We ran PW91 on the RuCoAl₂(110) surface (P4/mmm, tetragonal) (4.1 Å film) (remark: doubtful: it includes the strain energy of another functional's geometry) and found that its surface energy γ is 2.24 J m⁻².
When the Li₂PdGa(110) surface (F-43m, cubic) (12.8 Å film) is calculated with WC, the electronic density of states near the Fermi level (within about 0.2 eV) is 0.431 states/eV per atom.
When ordered SnS₀.₅Se₀.₅ (P2₁/m, monoclinic) is calculated with PET-OMAD-S (machine-learned potential) (remark: doubtful: it includes the strain energy of another functional's geometry), the E_f is -0.46 eV/atom.
We ran RPBE on Al4AsP3 (P-43m) (remark: doubtful: it includes the strain energy of another functional's geometry) and found that its mixing energy relative to AlAs and AlP in the F-43m structure is 6.224 meV/atom.
When a copper atom occupying a ruthenium lattice site in CsCl-type ZrRu (1 in 16) is calculated with PBEsol, the unit-cell parameter a is 3.233 Å, the average distance from the impurity site to the 8 nearest atoms is 2.798 Å and the per-atom volume change ΔV/V_0 is 0.106 %.
When Sn substituting for Ga (11-fold site) in Pt2Ga3 (P-3m1) (11.1% Sn) is calculated with PBEsol, the electronic density of states near the Fermi level (within about 0.4 eV) is 0.213 states/eV per atom.
We ran rigid-ion Morse (force field) on ordered Mg₀.₅Zn₀.₅SnO₃ (R3, rhombohedral) and found that its bulk modulus B is 149 GPa.
Experiment gives bulk Mg3P2 (Ia-3) a band gap of 1.6 eV (approximate value). We ran HSEsol on the (11-20) facet of Mg₃P₂ (trimagnesium diphosphide) (P-3m1, trigonal) (8.3 Å film) and found that its theoretical smallest direct gap is 1.571 eV.